Computed values

(010)-oriented NiCu5Al4 surface [Cm], film 4.1 angstroms in thickness by r²SCAN -> mean distance to the nearest neighbour 2.421 Å, distance between the film's outermost nuclei 2.306 Å, shortest distance between two atoms 2.354 Å